First-principles data

compound & space group & functional & lowest Γ-point phonon frequency excluding acoustic modes (imaginary reported as negative) [cm⁻¹] \\
\hline
NaAgTaNbO6 & R3, No. 146 & MACE-MPA-0 (machine-learned potential) & 75.62 \\